Computed values

the bismuth indium telluride BiIn2Te4 [I4/m] was studied in HSE06 hybrid DFT, where its calculated Eg^dir equals 1.28 eV.
the rubidium yttrium actinium oxide Rb3YAc2O6 [C2/m] was studied in HSE06 hybrid DFT, where its calculated Eg^dir equals 4.49 eV, its bandgap calculated with spin–orbit coupling (SOC) equals 4.26 eV and its calculated lowest direct bandgap including spin-orbit interaction equals 4.36 eV.